DFT results

monoclinic AsPd3Sb (C2/m)
functional: r2SCAN
N_4d(EF) of Pd in states/(eV·Pd atom): 0.20
N_5s(EF) of Sb in states/(eV·Sb atom): 0.060
N_5p(EF) of Sb in states/(eV·Sb atom): 0.37
N_4s(EF) of As in states/(eV·As atom): 0.042
N_4p(EF) of As in states/(eV·As atom): 0.40

monoclinic Ga3N3Ti2Zr4 (C2/c)
functional: r2SCAN
N_4d(EF) of Zr in states/(eV·Zr atom): 0.52
N_3d(EF) of Ti in states/(eV·Ti atom): 0.75
N_4s(EF) of Ga in states/(eV·Ga atom): 0.014
N_4p(EF) of Ga in states/(eV·Ga atom): 0.19
N_2p(EF) of N in states/(eV·N atom): 0.046

tetragonal GaRh2W (P4/mmm)
functional: r2SCAN
N_4d(EF) of Rh in states/(eV·Rh atom): 0.31
N_5d(EF) of W in states/(eV·W atom): 0.57
N_4s(EF) of Ga in states/(eV·Ga atom): 0.013
N_4p(EF) of Ga in states/(eV·Ga atom): 0.076

SrMg4Au5 (P4/mmm)
functional: r2SCAN
N_4d(EF) of Sr in states/(eV·Sr atom): 0.63
N_5d(EF) of Au in states/(eV·Au atom): 0.051

tetragonal Cr4Mo5V (P4/mmm)
functional: r2SCAN
N_3d(EF) of V in states/(eV·V atom): 0.61
N_4d(EF) of Mo in states/(eV·Mo atom): 0.34
N_3d(EF) of Cr in states/(eV·Cr atom): 0.44

CrTi4Se8 (C2/m)
functional: r2SCAN
N_3d(EF) of Cr in states/(eV·Cr atom): 0.51
N_3d(EF) of Ti in states/(eV·Ti atom): 0.86
N_4p(EF) of Se in states/(eV·Se atom): 0.083

rhombohedral ordered Sr0.5Ca0.5YIn2 (R-3m)
functional: r2SCAN
N_4d(EF) of Sr in states/(eV·Sr atom): 0.44
N_3d(EF) of Ca in states/(eV·Ca atom): 0.34
N_4d(EF) of Y in states/(eV·Y atom): 0.73
N_5s(EF) of In in states/(eV·In atom): 0.045
N_5p(EF) of In in states/(eV·In atom): 0.36

Fe2Pd6Al (Fmmm)
functional: r2SCAN
N_3d(EF) of Fe in states/(eV·Fe atom): 0.74
N_4d(EF) of Pd in states/(eV·Pd atom): 0.25
N_3p(EF) of Al in states/(eV·Al atom): 0.30

orthorhombic SbSe2Sn3 (Pnma)
functional: r2SCAN+rVV10
N_5s(EF) of Sn in states/(eV·Sn atom): 0.13
N_5p(EF) of Sn in states/(eV·Sn atom): 0.19
N_5s(EF) of Sb in states/(eV·Sb atom): 0.057
N_5p(EF) of Sb in states/(eV·Sb atom): 0.66
N_4p(EF) of Se in states/(eV·Se atom): 0.17

Nd8CoGa3 (P63mc)
functional: r2SCAN
N_5d(EF) of Nd in states/(eV·Nd atom): 0.26
N_3d(EF) of Co in states/(eV·Co atom): 0.15
N_4s(EF) of Ga in states/(eV·Ga atom): 0.010
N_4p(EF) of Ga in states/(eV·Ga atom): 0.15

KPu2SnCl8 (P2/m)
functional: r2SCAN+U
N_6d(EF) of Pu in states/(eV·Pu atom): 0.014
N_5f(EF) of Pu in states/(eV·Pu atom): 2.42
N_5s(EF) of Sn in states/(eV·Sn atom): 0.002
N_5p(EF) of Sn in states/(eV·Sn atom): 0.062
N_3p(EF) of Cl in states/(eV·Cl atom): 0.021

monoclinic RhSc8Zn2 (C2/m)
functional: r2SCAN
N_3d(EF) of Sc in states/(eV·Sc atom): 0.70
N_4d(EF) of Rh in states/(eV·Rh atom): 0.25
N_3d(EF) of Zn in states/(eV·Zn atom): 0.018

AgTe2S (Cm)
functional: r2SCAN+rVV10
N_4d(EF) of Ag in states/(eV·Ag atom): 0.052
N_5s(EF) of Te in states/(eV·Te atom): 0.012
N_5p(EF) of Te in states/(eV·Te atom): 0.43
N_3p(EF) of S in states/(eV·S atom): 0.24

orthorhombic AgCuZn6 (Pmm2)
functional: r2SCAN
N_3d(EF) of Cu in states/(eV·Cu atom): 0.062
N_4d(EF) of Ag in states/(eV·Ag atom): 0.035
N_3d(EF) of Zn in states/(eV·Zn atom): 0.005

rhombohedral Ba2BiO6Sr (R-3)
functional: r2SCAN
N_5d(EF) of Ba in states/(eV·Ba atom): 0.065
N_4d(EF) of Sr in states/(eV·Sr atom): 0.036
N_6s(EF) of Bi in states/(eV·Bi atom): 0.001
N_6p(EF) of Bi in states/(eV·Bi atom): 0.006
N_2p(EF) of O in states/(eV·O atom): 0.91

tetragonal PSn (I4mm)
functional: r2SCAN
N_5s(EF) of Sn in states/(eV·Sn atom): 0.11
N_5p(EF) of Sn in states/(eV·Sn atom): 0.16
N_3p(EF) of P in states/(eV·P atom): 0.16

Ti3GaB4 (Pmmm)
functional: r2SCAN
N_3d(EF) of Ti in states/(eV·Ti atom): 0.61
N_4s(EF) of Ga in states/(eV·Ga atom): 0.010
N_4p(EF) of Ga in states/(eV·Ga atom): 0.15
N_2p(EF) of B in states/(eV·B atom): 0.060

tetragonal B2CrV2 (P4/mbm)
functional: r2SCAN
N_3d(EF) of V in states/(eV·V atom): 0.38
N_3d(EF) of Cr in states/(eV·Cr atom): 0.45
N_2p(EF) of B in states/(eV·B atom): 0.057

tetragonal AlBa2 (I4/mmm)
functional: r2SCAN+rVV10
N_5d(EF) of Ba in states/(eV·Ba atom): 0.46
N_3p(EF) of Al in states/(eV·Al atom): 0.58

Sc4GePSe2 (P2/m)
functional: r2SCAN
N_3d(EF) of Sc in states/(eV·Sc atom): 0.42
N_4s(EF) of Ge in states/(eV·Ge atom): 0.002
N_4p(EF) of Ge in states/(eV·Ge atom): 0.079
N_3p(EF) of P in states/(eV·P atom): 0.044
N_4p(EF) of Se in states/(eV·Se atom): 0.048

Ni3Ga2Al2 (R-3m)
functional: r2SCAN
N_3d(EF) of Ni in states/(eV·Ni atom): 0.45
N_4s(EF) of Ga in states/(eV·Ga atom): 0.069
N_4p(EF) of Ga in states/(eV·Ga atom): 0.23
N_3p(EF) of Al in states/(eV·Al atom): 0.26

tetragonal CCo2CrZn (P4/mmm)
functional: r2SCAN
N_3d(EF) of Cr in states/(eV·Cr atom): 0.79
N_3d(EF) of Co in states/(eV·Co atom): 1.07
N_3d(EF) of Zn in states/(eV·Zn atom): 0.024
N_2p(EF) of C in states/(eV·C atom): 0.21

tetragonal ordered Sr0.25Ca0.75Au (P4/mmm)
functional: r2SCAN
N_4d(EF) of Sr in states/(eV·Sr atom): 0.90
N_3d(EF) of Ca in states/(eV·Ca atom): 0.65
N_5d(EF) of Au in states/(eV·Au atom): 0.050

triclinic Ag3As2O8 (P-1)
functional: r2SCAN
N_4d(EF) of Ag in states/(eV·Ag atom): 0.32
N_4s(EF) of As in states/(eV·As atom): 0.004
N_4p(EF) of As in states/(eV·As atom): 0.013
N_2p(EF) of O in states/(eV·O atom): 0.12